| compound | symmetry | system | method | remark | result |
|---|---|---|---|---|---|
| MoFe2P12 | Pbcn | Se_P, on the 8d position, fractional coordinates 0.09, 0.44, 0.36 | hybrid DFT (HSE06) | further charges may be stable | charge-state transition level (0/+) referenced to the VBM 0.62 eV; charge-state transition level (0/+) under the CBM 0.01 eV |
| BaAl4Se7 | Pc | (010) face, outermost layer Se (out of 3 Se), subsurface Se | r2SCAN+rVV10 | - | outward displacement of the outermost Se atoms relative to the slab centre 0.21 angstrom |
| CuScHfS4 | Imma | Nb_Hf, in the growth limit that most favours this defect | r2SCAN with HSE06 band edges | - | formation energy at the VBM for charge state +1 -0.06 eV; formation energy at the VBM for charge state 0 0.55 eV; formation energy at the VBM for charge state -1 1.58 eV; formation energy at the VBM for charge state -2 3.01 eV |
| GaAl2P3 | Cc | Gd_Ga, in the growth limit that most favours this defect | r2SCAN with HSE06 band edges | - | formation energy (E_F = E_g/2) 2.28 eV |
| GeTe0.25Se0.75 | Pnma | random solid solution | r2SCAN+rVV10 | - | formation energy from the elements -0.2 eV atom⁻¹ |
| 2H-aluminum phosphide | - | (11-20) face, outermost layer AlP, subsurface AlP, from the bulk band edges | DFT (r2SCAN) | - | electron affinity 3.5 eV |
| corundum (alumina) | - | O_i | hybrid DFT (HSE06) | the host may rearrange around O_i(+2); shallow levels aren't counted | maximum stable charge 2 e |
| InRhO3 perovskite | - | (001) face, outermost layer 2 O, subsurface O, from the bulk band edges | DFT (r2SCAN) | - | electron affinity 3.9 eV |
| monoclinic zirconia | P2_1/c | V_Zr–Ge_Zr center | hybrid DFT (HSE06) | the host may rearrange around Ge_Zr–v_Zr(0); the host may rearrange around v_Zr(0); v_Zr can rearrange into a lower defect | binding energy E_b (Ge_Zr^0 + V_Zr^0 -> (Ge_Zr-V_Zr)^0, positive means attraction) 0.75 eV |
| CdIn2SiAs4 | I-42m | (110) face, outermost layer CdSiAs2, subsurface As, from the bulk band edges | hybrid DFT (HSE06) | - | valence band maximum below the vacuum level 5.5 eV |
| PdGeO4 | C2/m | N_O, Wyck. 4i, x/a = 0.39, y/b = 0, z/c = 0.14 | r2SCAN+rVV10 with HSE06 band edges | - | number of unpaired electrons per defect of charge +1 0.00; number of unpaired electrons per defect of charge 0 1; number of unpaired electrons per defect of charge -1 0.00 |
| Ni1.5Fe0.5MnAl | I4/mmm | random solid solution | DFT (r2SCAN) | - | ΔE_mix 2.3 meV/atom; Ω (regular solution model) 0.025 eV per shared site; net spin moment m_s 1.33 μB/atom; density ρ 6.84 g/cc; excess volume relative to Vegard's law -1.8 % |
| cesium tetrathioarsenate | Pnma | Mo_As, in the growth limit that most favours this defect | r2SCAN+rVV10 with HSE06 band edges | - | formation energy (E_F = E_g/2) -0.17 eV |
| yttrium tantalate | P2_1/c | (010) face, outermost layer O, subsurface O and YTa, from the bulk band edges | DFT (r2SCAN) | - | electron affinity 4.3 eV |
| sinnerite (Cu6As4S9) | - | Fe_As, Wyckoff site 1a, x = 0.87, y = 0.29, z = 0.37 | r2SCAN with HSE06 band edges | further charges may be stable | ZPL (h⁺ capture at q = -2) 0.82 eV; Franck–Condon shift for hole capture at charge -2 0.19 eV; average phonon energy ⟨ħω⟩ for hole trapping at a defect of charge -2 18 meV; lower bound to the Huang-Rhys S factor for hole capture at a centre in charge state -2 10.9; ΔE_b (classical, nonradiative hole capture, q = -2) 0.51 eV; photoluminescence peak energy for radiative recombination of a valence-band hole with the defect in charge state -2 0.63 eV |
| ordered NiGe0.25Si0.75 | P2_1/m | (012) face, outermost layer GeSi3, subsurface 4 Ni | DFT (r2SCAN) | - | vacuum work function 4.8 eV |
| ScRh3B | Pm-3m | (111) face, outermost layer ScRh3, subsurface B | DFT (r2SCAN) | - | vacuum work function 4.6 eV |
| calcite-type InBO3 | R-3c | Be on B's site, in the growth that favours it most | r2SCAN with HSE06 band edges | further charges may be stable | formation energy (E_F = E_g/2) 1.41 eV |
| karrooite (magnesium dititanate) | Cmcm | Mg_i | r2SCAN with HSE06 band edges | further charges may be stable | number of unpaired electrons per defect of charge +2 0.00; number of unpaired electrons per defect of charge +1 1 |
| CuPdF6 | P-1 | - | DFT (r2SCAN) | - | nearest-neighbour Cu–F distance 1.89 angstrom; nearest-neighbour Pd–F distance 1.91 angstrom |
| Sr2Ca2P2O | I4/mmm | (101) face, outermost layer CaO, subsurface Sr, from the bulk band edges | DFT (r2SCAN) | - | electron affinity 1.1 eV |
| Dy2ZnS4 | Pnma | V_S, on the 8d position, fractional coordinates 0.17, 0.52, 0.25 | DD-RSH-CAM | further charges may be stable; 4f levels left out | charge-state transition level (0/2+) referenced to the VBM 2.52 eV; charge-state transition level (0/2+) under the CBM 1.33 eV |
| cubic scandium oxide | - | H_i–Si_Sc center | hybrid DFT (HSE06) | - | metastable charge-state transition level (+/2+) referenced to the VBM 4.92 eV; metastable charge-state transition level (+/2+) under the CBM 0.77 eV; metastable charge-state transition level (0/+) referenced to the VBM 2.53 eV; metastable charge-state transition level (0/+) under the CBM 3.17 eV; metastable charge-state transition level (−/0) referenced to the VBM 5.60 eV; metastable charge-state transition level (−/0) under the CBM 0.09 eV |
| NiRhP | P4/nmm | Cu at infinite dilution | DFT (r2SCAN) | it replaces Rh | dissolution enthalpy under solute-saturated conditions 0.44 eV; volume difference relative to the pure host 0.9 Å³ per solute atom |